Simulation summary

Ga1 P1 S3 Se1 (P1, No. 1) by r2SCAN -> ε_inf 5.47, ionic permittivity 2.73, index of refraction 2.34, double refraction 0.079, below-bandgap Fresnel reflectance 0.161, electronic polarizability 20.4 Å³ per formula unit
YAl2N3 (Cmc21), electrons by HSE06+SOC -> Seebeck coefficient α for a doping density of 1e+18/cm³ at 600 K -528 uV/K, Seebeck coefficient α for a doping density of 1e+19/cm³ at 600 K -332 uV/K, Seebeck coefficient α for a doping density of 1e+20/cm³ at 600 K -152 uV/K, Seebeck coefficient α for a doping density of 1e+21/cm³ at 600 K -48 uV/K
L12 LuAl₃ by HSE06+SOC -> undoped Seebeck coefficient α at 300 K (scattering rate ∝ DOS) 7 uV/K, undoped Seebeck coefficient α at 600 K (scattering rate ∝ DOS) 6 uV/K, undoped Seebeck coefficient α at 900 K (scattering rate ∝ DOS) 5 uV/K
Sr4Ti5Si4O22 (C2/m), at 600 K by r2SCAN -> median heat-carrier MFP 9.8 nm, v_median of heat-carrying phonons 3.1 km/s, τ_median of heat-conducting phonons 2.6 ps
δ-Y₂Si₂O₇ (Pnma, No. 62), at T = 600 K by r2SCAN -> force from third-order IFCs as % of that from second-order IFCs at classical thermal displacements 18, percent of heat-carrying phonon scattering due to four-phonon processes 7, percentage of κ_lat carried by phonon coherences 21
AlB2-type TiB₂ by r2SCAN -> temperature coefficient of resistivity at 300 K 0.55 % per K, electrical resistivity at 77 K 0.18 μΩ·cm, lowest 8 nm nanowire resistivity among the three axes at 300 K 30 μΩ·cm, current-weighted MFP at 300 K 38 nm, τ_Drude (300 K) 52 fs, electron thermal conductivity k_e at 300 K (WF law) 110 W/m-K
ZnSnAs2 (R3m), electrons by r2SCAN+SOC (remark: The undoped crystal's own electrons and holes change the coefficient by 10 μV/K or more up to 10¹⁹ per cm³ at 300 K, up to 10²⁰ at 600 K and up to 10²⁰ at 900 K, and the second set's often at heavier doping and lower temperature too. Those values hang on the gap, and on giving electrons and holes the same relaxation time. r2SCAN usually makes a gap too narrow. HSE06 gives these bands a gap of 0.04 eV) -> Seebeck coefficient α for a doping density of 1e+18/cm³ at 300 K -101 uV/K, Seebeck coefficient α for a doping density of 1e+19/cm³ at 300 K -195 uV/K, Seebeck coefficient α for a doping density of 1e+20/cm³ at 300 K -95 uV/K, Seebeck coefficient α for a doping density of 1e+21/cm³ at 300 K -24 uV/K
Li1 N1 O1 Si1 (Pca2₁, No. 29) by r2SCAN -> stiffness coefficient c11 261 GPa, stiffness coefficient c12 52.8 GPa, stiffness coefficient c13 44.1 GPa, stiffness coefficient c22 179 GPa, stiffness coefficient c23 48.1 GPa, stiffness coefficient c33 298 GPa
B3 Cs1 O5 (P2₁2₁2₁, No. 19), p-type transport by r2SCAN+SOC (remark: The holes are so heavy that they may hop rather than move in bands, which the calculation assumes) -> Seebeck coefficient α for a doping density of 1e+18/cm³ at 600 K 814 uV/K, Seebeck coefficient α for a doping density of 1e+19/cm³ at 600 K 615 uV/K, Seebeck coefficient α for a doping density of 1e+20/cm³ at 600 K 417 uV/K, Seebeck coefficient α for a doping density of 1e+21/cm³ at 600 K 220 uV/K
BaTaS3 (P63/mmc), holes by r2SCAN+SOC (remark: The undoped crystal's own electrons and holes change the coefficient by 10 μV/K or more up to 10²¹ per cm³ at 300 K, up to 10²¹ at 600 K and up to 10²¹ at 900 K, and the second set's often at heavier doping and lower temperature too. Those values, of which some even have their sign reversed, hang on the overlap, and on giving electrons and holes the same relaxation time. r2SCAN can close a real gap) -> maximum power factor per unit relaxation time (PF/τ) at 600 K 0.11 ×10¹⁰ W/(m K² s), maximum power factor per unit relaxation time (PF/τ) at 900 K 0.15 ×10¹⁰ W/(m K² s)
Er3 F5 O2 (Pnma, No. 62), at T = 300 K by r2SCAN -> lattice thermal conductivity κ_L in the a direction 3.2 W/m-K, κ_L along b 2.0 W/m-K, lattice thermal conductivity along [001] 2.8 W/m-K
orthorhombic Ni₄Nb₂O₉ (Pbcn, No. 60), oxygen 1s core state, reference: IrO2, in space group 136 by r2SCAN -> binding energy relative to the valence band maximum 529.10 eV, XPS chemical shift -0.90 eV, initial-state shift -2.01 eV, core-hole screening contribution to the binding energy shift 1.11 eV
AgInZrS4 (Imma), holes by r2SCAN+SOC (remark: The undoped crystal's own electrons and holes change the coefficient by 10 μV/K or more up to 10¹⁸ per cm³ at 900 K, and the second set's often at heavier doping and lower temperature too. Those values hang on the gap, and on giving electrons and holes the same relaxation time. r2SCAN usually makes a gap too narrow. HSE06 gives these bands a gap of 1.45 eV) -> Seebeck coefficient α for a doping density of 1e+18/cm³ at 300 K 596 uV/K, Seebeck coefficient α for a doping density of 1e+19/cm³ at 300 K 403 uV/K, Seebeck coefficient α for a doping density of 1e+20/cm³ at 300 K 237 uV/K, Seebeck coefficient α for a doping density of 1e+21/cm³ at 300 K 97 uV/K
CaZnSiO₄·H₂O (Cc, No. 9) by r2SCAN -> stiffness coefficient c44 52.5 GPa, stiffness coefficient c55 38.0 GPa, stiffness coefficient c66 57.5 GPa, stiffness coefficient c15 4.1 GPa, stiffness coefficient c25 1.1 GPa, stiffness coefficient c35 -8.2 GPa
Cd2GeSiP4 (I-4) by r2SCAN -> ε_inf 10.2, ionic permittivity 2.48, index of refraction 3.19, double refraction 0.011, below-bandgap Fresnel reflectance 0.274, electronic polarizability 31.5 Å³ per formula unit
O7 Si2 Sr1 Ti1 (Cmcm, No. 63), p-type transport by r2SCAN+SOC -> Seebeck coefficient α for a doping density of 1e+18/cm³ at 300 K 661 uV/K, Seebeck coefficient α for a doping density of 1e+19/cm³ at 300 K 462 uV/K, Seebeck coefficient α for a doping density of 1e+20/cm³ at 300 K 264 uV/K, Seebeck coefficient α for a doping density of 1e+21/cm³ at 300 K 78 uV/K